RbLiSe (P4/nmm) by r²SCAN+rVV10 => volume 26.0 Å^3/atom